First-principles data

When O9Y2Zr3 (P1, no. 1) is calculated with hybrid DFT (HSE06), the static dielectric constant ε_0 is 28.